Crystal & Symmetry & Theory & Mean first-shell distance at the Pb site [Å] \\
\hline
GePb₅C₂ & Pm & PBEsol & 2.978 \\
Pb₃SnMg₄Sr₄ & Pm & r²SCAN & 3.247 \\